## epsilon-Cu3Sn in Pmmn, +1.6% biaxial strain in the (001) plane
SevenNet-l3i5 (machine-learned potential) results
strain-induced change in total energy: 2.038 meV per atom
mean in-plane normal stress in the tension-positive convention: 1.382 GPa

## Mg₄Cd₂TeSe₅ in P1, no. 1, +2% uniaxial strain along [001], other dimensions held
DFT (PBEsol) results
strain-induced change in total energy: 2.425 meV per atom
uniaxial stress (tension positive): 1.386 GPa

## ordered In₀.₆Ga₀.₄P₀.₄Sb₀.₆ in R3m, no. 160, -1% uniaxial strain along [0001]
DFT (PBEsol) results
strain-induced change in total energy: 0.813 meV per atom
uniaxial stress (tension positive): -0.912 GPa

## ScGe₂ in Cmcm, no. 63, +2% biaxial strain in the (001) plane
PET-OMat-S (machine-learned potential) results
strain-induced change in total energy: 6.210 meV per atom
mean in-plane normal stress in the tension-positive convention: 2.623 GPa

## CuHg2GaSe4 in I-4, +1.5% shear strain between [110] and [001]
SevenNet-0 (machine-learned potential) results
strain-induced change in total energy: 0.355 meV per atom
tangential stress: 0.289 GPa

## trigonal BaSi₂, +2.4% uniaxial strain along [0001], other dimensions held
OFR2 results
remark: doubtful
strain-induced change in total energy: 2.631 meV per atom

## Ba₂PbF₆ in Immm, no. 71, +1.6% biaxial strain in the (010) plane, other dimensions held
MS-B86bl results
strain-induced change in total energy: 2.910 meV per atom
mean in-plane normal stress in the tension-positive convention: 1.887 GPa

## Sr₂PtH₄ in I4/mmm, no. 139, -1% biaxial strain in the (001) plane
DFT (PBEsol) results
strain-induced change in total energy: 1.025 meV per atom
mean in-plane normal stress in the tension-positive convention: -1.034 GPa

## K3VO4 in I-42m, -2% biaxial strain in the (001) plane
PET-OMat-S (machine-learned potential) results
strain-induced change in total energy: 1.965 meV per atom
mean in-plane normal stress in the tension-positive convention: -0.765 GPa

## AlP in P4₂/mnm, no. 136, -1.5% biaxial strain in the (100) plane
GFN1-xTB (tight binding) results
strain-induced change in total energy: 2.855 meV per atom
mean in-plane normal stress in the tension-positive convention: -1.378 GPa

## KHS in P2₁/m, no. 11, +2.4% biaxial strain in the (001) plane
PET-OMAD-S (machine-learned potential) results
strain-induced change in total energy: 2.770 meV per atom
mean in-plane normal stress in the tension-positive convention: 0.782 GPa

## brownmillerite Sr₂In₂O₅, +1.6% uniaxial strain along [100]
DFT (r2SCAN) results
strain-induced change in total energy: 1.306 meV per atom
uniaxial stress (tension positive): 1.678 GPa